Simulation summary

Compound  Space group  System  Theory  Remark  Classical thermal barrier for electron capture from the 1D configuration-coordinate model, starting charge state +2 [eV]  ΔEb for e⁻ capture (Marcus), initial charge state +2 [eV]  Classical hole capture barrier at charge +1 from the configuration coordinate diagram [eV]  Marcus barrier for hole capture in charge state +1 [eV]
InGaZnO4  P2/m  oxygen–zinc divacancy (V_O–V_Zn), ordered-cation cell, O site, neighbours 2 Ga + 2 Zn, d_avg = 1.99 Å, M = 0 μB (q = +2), M = 1 μB (q = +1), metastable at q = +1  r2SCAN  one charge is never the lowest (negative U); one charge would lose its carrier to a band; from an extrapolated curve; such barriers missed their lab check, and real ones can be far lower  0.30  0.32  0.09  0.15